Ti diffusion along the Cu(111)/β-Si3N4(0001) coincidence interface, lattices matched 9:1 by surface cells, in-plane rotation 0°, Si3N4 lattice strained to fit by -0.3% and -0.3% by RPBE (remark: the same calculation in r2SCAN missed its lab check; an idealized interface; may depend on the cell's width) → titanium interstitial or interstitialcy migration barrier in the [-101] direction 0.77 eV, titanium interstitial or interstitialcy migration barrier in the [1-21] direction 0.77 eV